At the r2SCAN+rVV10 level, the (100) surface of HfVO4 (C2/m) (18.1 Å film) shows a valence band maximum below the vacuum level of 5.01 eV.